* tetragonal DyNiB4 (I4/mmm): r²SCAN elastic constant (C11) 407 GPa, elastic constant (C12) 113 GPa, elastic constant (C13) 63.8 GPa, elastic constant (C33) 501 GPa, elastic constant (C44) 128 GPa, elastic constant (C66) 149 GPa
* triclinic C9H8N2O6 (P-1): r2SCAN+rVV10 elastic constant (C44) 12.7 GPa, elastic constant (C55) 10.0 GPa, elastic constant (C66) 15.8 GPa, elastic constant (C14) -2.8 GPa, elastic constant (C15) -5.8 GPa, elastic constant (C16) 0.7 GPa
* monoclinic Ag2HgSnTe3S (Cm): r2SCAN+rVV10 elastic constant (C11) 58.6 GPa, elastic constant (C12) 24.8 GPa, elastic constant (C13) 35.0 GPa, elastic constant (C22) 64.1 GPa, elastic constant (C23) 34.9 GPa, elastic constant (C33) 48.4 GPa
* orthorhombic Cu3Au3Al2 (Pmmm): r²SCAN elastic constant (C44) 71.3 GPa, elastic constant (C55) 72.1 GPa, elastic constant (C66) 26.8 GPa
* CsSrNbS4 (P21/m): r2SCAN+rVV10 (remark: elastically unstable) elastic constant (C11) 38.7 GPa, elastic constant (C12) 9.7 GPa, elastic constant (C13) 13.9 GPa, elastic constant (C22) 39.2 GPa, elastic constant (C23) 9.0 GPa, elastic constant (C33) 37.5 GPa
* LaRhPdAu (Pmmm): r²SCAN elastic constant (C11) 172 GPa, elastic constant (C12) 100 GPa, elastic constant (C13) 98.7 GPa, elastic constant (C22) 181 GPa, elastic constant (C23) 102 GPa, elastic constant (C33) 170 GPa
* monoclinic C6H3FeN2O5 (C2/c): r2SCAN+rVV10 elastic constant (C11) 47.9 GPa, elastic constant (C12) 44.8 GPa, elastic constant (C13) 37.8 GPa, elastic constant (C22) 83.3 GPa, elastic constant (C23) 15.3 GPa, elastic constant (C33) 54.8 GPa
* ScPdCuSi2 (I-4m2): r²SCAN elastic constant (C11) 198 GPa, elastic constant (C12) 91.0 GPa, elastic constant (C13) 115 GPa, elastic constant (C33) 246 GPa, elastic constant (C44) 66.3 GPa, elastic constant (C66) 60.9 GPa
* monoclinic Zr4CoCuAs2 (Pm): r²SCAN elastic constant (C46) 13.6 GPa
* tetragonal NiRuRh6 (P4/mmm): r²SCAN elastic constant (C11) 433 GPa, elastic constant (C12) 197 GPa, elastic constant (C13) 194 GPa, elastic constant (C33) 426 GPa, elastic constant (C44) 189 GPa, elastic constant (C66) 207 GPa
* orthorhombic CsRbGa2As2O7 (Imm2): r²SCAN elastic constant (C11) 130 GPa, elastic constant (C12) 33.0 GPa, elastic constant (C13) 40.1 GPa, elastic constant (C22) 57.9 GPa, elastic constant (C23) 41.0 GPa, elastic constant (C33) 64.0 GPa
* Ba2PdPtIn4 (Amm2): r²SCAN elastic constant (C44) 22.2 GPa, elastic constant (C55) 20.3 GPa, elastic constant (C66) 43.3 GPa
* raspite (PbWO4) (P21/c): r²SCAN elastic constant (C44) 27.6 GPa, elastic constant (C55) 17.8 GPa, elastic constant (C66) 49.5 GPa, elastic constant (C15) 6.1 GPa, elastic constant (C25) 8.9 GPa, elastic constant (C35) 3.0 GPa
* triclinic AgZn3GaS5 (P1): r²SCAN elastic constant (C11) 138 GPa, elastic constant (C12) 45.8 GPa, elastic constant (C13) 46.9 GPa, elastic constant (C22) 113 GPa, elastic constant (C23) 56.7 GPa, elastic constant (C33) 115 GPa
* monoclinic diiodine pentoxide (P21/c): r²SCAN elastic constant (C46) 5.6 GPa
* Y6C2Se2S (C2/m): r²SCAN elastic constant (C44) 59.1 GPa, elastic constant (C55) 66.7 GPa, elastic constant (C66) 65.2 GPa, elastic constant (C15) -13.4 GPa, elastic constant (C25) 16.4 GPa, elastic constant (C35) 5.6 GPa
* trigonal Hf2TiC3 (P-3m1): r²SCAN elastic constant (C11) 499 GPa, elastic constant (C12) 120 GPa, elastic constant (C13) 124 GPa, elastic constant (C33) 492 GPa, elastic constant (C44) 192 GPa, elastic constant (C14) 3.7 GPa
* monoclinic MgZnSi2O6 (C2/c): r²SCAN elastic constant (C46) 9.8 GPa
* monoclinic C9H12INO3 (P21): r2SCAN+rVV10 elastic constant (C11) 25.1 GPa, elastic constant (C12) 17.7 GPa, elastic constant (C13) 11.3 GPa, elastic constant (C22) 26.2 GPa, elastic constant (C23) 12.6 GPa, elastic constant (C33) 17.2 GPa
* orthorhombic MnGaO3 (Cmcm): r2SCAN+U elastic constant (C44) 98.9 GPa, elastic constant (C55) 88.5 GPa, elastic constant (C66) 42.5 GPa
* CsCl-type cesium auride (Pm-3m): r²SCAN elastic constant (C11) 22.3 GPa, elastic constant (C12) 9.9 GPa, elastic constant (C44) 9.5 GPa
* orthorhombic Sc6Mg5Ga (Cmmm): r²SCAN elastic constant (C11) 120 GPa, elastic constant (C12) -1.5 GPa, elastic constant (C13) 50.2 GPa, elastic constant (C22) 119 GPa, elastic constant (C23) 48.8 GPa, elastic constant (C33) 69.5 GPa
* Sr2GdRuO6 (P21/c): r²SCAN elastic constant (C11) 223 GPa, elastic constant (C12) 129 GPa, elastic constant (C13) 91.1 GPa, elastic constant (C22) 225 GPa, elastic constant (C23) 80.4 GPa, elastic constant (C33) 268 GPa
* Rb2PbCr2O8 (R-3m): r²SCAN elastic constant (C11) 63.7 GPa, elastic constant (C12) 33.8 GPa, elastic constant (C13) 28.4 GPa, elastic constant (C33) 80.9 GPa, elastic constant (C44) 18.4 GPa, elastic constant (C14) -0.2 GPa
* monoclinic Ca2Ag2In (C2/c): r²SCAN elastic constant (C44) 19.9 GPa, elastic constant (C55) 26.6 GPa, elastic constant (C66) 16.8 GPa, elastic constant (C15) -6.6 GPa, elastic constant (C25) 0.4 GPa, elastic constant (C35) -4.9 GPa
* tetragonal AlIrO4 (I41md): r²SCAN elastic constant (C11) 502 GPa, elastic constant (C12) 54.4 GPa, elastic constant (C13) 164 GPa, elastic constant (C33) 505 GPa, elastic constant (C44) 143 GPa, elastic constant (C66) 54.0 GPa
* HfRh4 (I4/m): r²SCAN elastic constant (C16) -26.8 GPa
* cubic Ag3NbSe4 (P-43m): r2SCAN+rVV10 elastic constant (C11) 51.6 GPa, elastic constant (C12) 11.0 GPa, elastic constant (C44) 6.2 GPa
* monoclinic lithium yttrium orthoborate (P21/c): r²SCAN elastic constant (C44) 50.4 GPa, elastic constant (C55) 33.1 GPa, elastic constant (C66) 50.3 GPa, elastic constant (C15) 14.5 GPa, elastic constant (C25) -4.3 GPa, elastic constant (C35) 3.4 GPa
* triclinic C6H6KLiO7 (P-1): r2SCAN+rVV10 elastic constant (C45) -2.0 GPa, elastic constant (C46) -1.1 GPa, elastic constant (C56) -0.8 GPa
* monoclinic CdGa2Te2Se2 (C2): r2SCAN+rVV10 elastic constant (C44) 29.9 GPa, elastic constant (C55) 15.2 GPa, elastic constant (C66) 27.2 GPa, elastic constant (C15) -1.9 GPa, elastic constant (C25) -0.2 GPa, elastic constant (C35) 0.6 GPa
* orthorhombic La3Mg5 (Cmmm): r²SCAN elastic constant (C11) 43.2 GPa, elastic constant (C12) 31.3 GPa, elastic constant (C13) 29.0 GPa, elastic constant (C22) 65.5 GPa, elastic constant (C23) 5.4 GPa, elastic constant (C33) 67.8 GPa